CrF3O (P41), Mn incorporated on the Cr sublattice, 1 in 8 / r2SCAN+rVV10 / total magnetic moment per cell 9 μ_B / largest atomic spin magnetic moment 2.052 μ_B
alpha-O5V2, P incorporated on the O sublattice (2-fold site), 10% P / PBEsol / total magnetic moment per cell 1 μ_B / largest atomic spin magnetic moment 0.377 μ_B
CuO4W (P21/c), Nb incorporated on the W sublattice, 1 in 4 / r2SCAN (remark: not the ground state) / total magnetic moment per cell 4.986 μ_B / largest atomic spin magnetic moment 0.926 μ_B
BaK2S4Th (P2/m), neutral vacancy on the Ba sublattice, 32-atom cell / PBEsol (remark: doubtful: the moment doesn't fit the electron count, so bands are partly filled on this k-mesh) / total magnetic moment per cell 1.834 μ_B / largest atomic spin magnetic moment 0.221 μ_B
Y2Se3 (C2/m), neutral Y vacancy (site 3 of 3), 30-atom cell / LDA / total magnetic moment per cell 1 μ_B / largest atomic spin magnetic moment 0.547 μ_B
BeSTe2Zn2 (P63mc), Cl incorporated on the S sublattice, 1 in 8 / r2SCAN (remark: doubtful: the moment doesn't fit the electron count, so bands are partly filled on this k-mesh) / total magnetic moment per cell 0.556 μ_B / largest atomic spin magnetic moment 0.031 μ_B
NaO5PTe (P-1), F incorporated on the O sublattice (site 5 of 5), 1 in 20 / r2SCAN / total magnetic moment per cell 1 μ_B / largest atomic spin magnetic moment 0.179 μ_B
HfSeH2 (R3m), neutral H vacancy (site 2 of 2), 32-atom cell / r2SCAN (remark: doubtful: the moment doesn't fit the electron count, so bands are partly filled on this k-mesh) / total magnetic moment per cell 0.778 μ_B / largest atomic spin magnetic moment 0.055 μ_B
Br4InK2Na (P2/m), Ca incorporated on the Na sublattice, 1 in 4 / mBEEF / total magnetic moment per cell 0.996 μ_B / largest atomic spin magnetic moment 0.053 μ_B
breathing pyrochlore Cr4CuGaS8, neutral interstitial Cr, 28-atom cell / r2SCAN+rVV10 (remark: not the ground state; doubtful: the moment doesn't fit the electron count, so bands are partly filled on this k-mesh) / total magnetic moment per cell 28.61 μ_B / largest atomic spin magnetic moment 3.563 μ_B
Ca2SnO4 (Imma), In substituting for Sn, 1 in 4 / PBEsol (remark: doubtful: the moment doesn't fit the electron count, so bands are partly filled on this k-mesh) / total magnetic moment per cell 0.666 μ_B / largest atomic spin magnetic moment 0.092 μ_B
BaMnO7P2 (P-1), neutral antisite P on the Mn sublattice, 44-atom cell / r2SCAN+rVV10 / total magnetic moment per cell 16 μ_B / largest atomic spin magnetic moment 4.375 μ_B